Within HSE03, a two-dimensional (2D) nanosheet of GaSe is found to have an ionization energy of 6.2 eV.